Computed values

CrCu3 (Pm-3m) was studied in rVV10 (remark: not the ground state), where its lowest optical phonon at the zone centre (negative if imaginary) equals 159.8 cm⁻¹.

Ca2N2F (C2/c) (+2% biaxial strain in the (001) plane) was studied in r2SCAN meta-GGA, where its lowest optical phonon at the zone centre (negative if imaginary) equals 142.3 cm⁻¹.

Within HSE06+D3, elemental fluorine (F) (R$\bar{3}$m) (under 1.5 GPa) is found to have a lowest optical phonon at the zone centre (negative if imaginary) of 33.54 cm⁻¹.

Si$_{2}$CN$_{4}$ (Aea2) was studied in DFT (PBEsol), where its lowest optical phonon at the zone centre (negative if imaginary) equals 94.53 cm⁻¹, its mean electronic relative permittivity equals 3.567 and its long-wavelength refractive index (mean over directions) equals 1.889.

Ga$_{2}$Al$_{5}$As$_{2}$Sb$_{5}$ (R3m) (+2.4% strain along [0001], no Poisson relaxation) was studied in r2SCAN meta-GGA, where its lowest optical phonon at the zone centre (negative if imaginary) equals 30.98 cm⁻¹.

B2 rhodium aluminide (Pm$\bar{3}$m) (-1% (110) biaxial strain) was studied in DFT (PBEsol), where its lowest optical phonon at the zone centre (negative if imaginary) equals 283.8 cm⁻¹.

Within MACE-MPA-0 (machine-learned potential), BaFe$_{2}$C$_{2}$ (I4/mmm) (+3% (001) biaxial strain) is found to have a lowest optical phonon at the zone centre (negative if imaginary) of 51.23 cm⁻¹.

Within PET-OMat-S (machine-learned potential), RhPt$_{2}$Sn (P4/mmm) (+2.4% uniaxial strain parallel to [110]) is found to have a lowest optical phonon at the zone centre (negative if imaginary) of 87.24 cm⁻¹.

Within SevenNet-l3i5 (machine-learned potential), In$_{3}$GaPSb$_{3}$ (Pm) is found to have a lowest optical phonon at the zone centre (negative if imaginary) of 29.94 cm⁻¹.

LaLuCu$_{2}$O$_{2}$Se$_{2}$ (P4mm) was studied in MACE-MPA-0+D3(BJ) (machine-learned potential), where its lowest optical phonon at the zone centre (negative if imaginary) equals 38.77 cm⁻¹.

RbCdTlCl$_{6}$ (P312) (at the lattice parameters of CsCdTlCl$_{6}$) was studied in r2SCAN meta-GGA, where its lowest optical phonon at the zone centre (negative if imaginary) equals 41.79 cm⁻¹.

MgScPdSn (F$\bar{4}$3m) was studied in DFT (PBEsol), where its lowest optical phonon at the zone centre (negative if imaginary) equals 45.42 cm⁻¹.

ZrTi$_{3}$B$_{4}$ (Pmm2) was studied in PET-OMat-S (machine-learned potential), where its lowest optical phonon at the zone centre (negative if imaginary) equals 154.0 cm⁻¹.

Within SevenNet-l3i5 (machine-learned potential), FeRh$_{2}$In (P4/mmm) (under 3 GPa) (remark: doubtful: it relaxed to a cell whose proportions differ from the given one's by over 8%) is found to have a lowest optical phonon at the zone centre (negative if imaginary) of 29.30 cm⁻¹.

ZrW2S5Se (Cm) (at 4.5 GPa) was studied in r2SCAN+rVV10, where its lowest optical phonon at the zone centre (negative if imaginary) equals 54.03 cm⁻¹.

BaBi$_{2}$O$_{4}$ (C2/m) was studied in PET-OMAD-S+D3(BJ) (machine-learned potential), where its lowest optical phonon at the zone centre (negative if imaginary) equals 43.44 cm⁻¹.

In$_{4}$NP$_{2}$As (R3m) was studied in GFN1-xTB (tight binding), where its lowest optical phonon at the zone centre (negative if imaginary) equals 19.79 cm⁻¹.

Co$_{2}$FeAl (Fm$\bar{3}$m) (+1.5% strain along [111], no Poisson relaxation) was studied in SevenNet-0 (machine-learned potential), where its lowest optical phonon at the zone centre (negative if imaginary) equals 174.6 cm⁻¹.

NbCu$_{2}$ (I4/mmm) was studied in HSE06 hybrid DFT, where its lowest optical phonon at the zone centre (negative if imaginary) equals 151.8 cm⁻¹.

Within r2SCAN meta-GGA, K3RbBeSb2 (R3m) is found to have a lowest optical phonon at the zone centre (negative if imaginary) of 29.14 cm⁻¹, a mean electronic relative permittivity of 4.401 and a long-wavelength refractive index (mean over directions) of 2.098.

ScNiRhSi$_{2}$ (I$\bar{4}$m2) was studied in r2SCAN meta-GGA, where its lowest optical phonon at the zone centre (negative if imaginary) equals 163.4 cm⁻¹.

Within DFT (PBEsol), Ru$_{2}$Ir (P$\bar{6}$m2) is found to have a lowest optical phonon at the zone centre (negative if imaginary) of 81.87 cm⁻¹.

Within DFT (PBEsol), In$_{3}$Ga$_{2}$AsSb$_{4}$ (R3m) (-1.5% uniaxial strain parallel to [0001]) is found to have a lowest optical phonon at the zone centre (negative if imaginary) of 25.51 cm⁻¹.

gamma-caesium lead iodide was studied in CHGNet 0.3.0+D3(BJ) (machine-learned potential), where its lowest optical phonon at the zone centre (negative if imaginary) equals 13.01 cm⁻¹.

HgSnF$_{6}$ (R$\bar{3}$) was studied in PET-MAD-S 1.6 (machine-learned potential), where its lowest optical phonon at the zone centre (negative if imaginary) equals 85.14 cm⁻¹.

hexagonal LiO (P63/mmc) (+1% biaxial strain in the (11-20) plane) was studied in DFT (PBEsol), where its lowest optical phonon at the zone centre (negative if imaginary) equals 119.9 cm⁻¹, its mean electronic relative permittivity equals 3.142 and its long-wavelength refractive index (mean over directions) equals 1.772.

Ga$_{2}$Sc$_{3}$N$_{5}$ (R3m) was studied in DFT (PBEsol), where its lowest optical phonon at the zone centre (negative if imaginary) equals 54.78 cm⁻¹, its mean electronic relative permittivity equals 6.764, its long-wavelength refractive index (mean over directions) equals 2.601 and its birefringence (extraordinary less ordinary index) equals -0.062.

Within DFT (PBEsol), orthorhombic perovskite strontium zirconium oxide (Pnma) (+2% biaxial (001) strain at constant perpendicular cell length) is found to have a lowest optical phonon at the zone centre (negative if imaginary) of 86.60 cm⁻¹, a mean electronic relative permittivity of 4.670 and a long-wavelength refractive index (mean over directions) of 2.161.

SrLiBi (P$\bar{6}$m2) was studied in HSE06 hybrid DFT, where its lowest optical phonon at the zone centre (negative if imaginary) equals 76.75 cm⁻¹.

Within PET-OMat-S (machine-learned potential), YInGa2N4 (I-4) is found to have a lowest optical phonon at the zone centre (negative if imaginary) of 140.2 cm⁻¹.

Within DFT (PBEsol), HfNbAs (P4/nmm) is found to have a lowest optical phonon at the zone centre (negative if imaginary) of 79.33 cm⁻¹.

Sr$_{2}$Mg$_{2}$SiGe (P4mm) (-1.5% uniaxial strain parallel to [110]) was studied in r2SCAN meta-GGA, where its lowest optical phonon at the zone centre (negative if imaginary) equals 95.59 cm⁻¹.